According to DFT-r2SCAN, TiCo4Al3 [I4/mmm] has a magnetic moment of 0.00 μB per atom.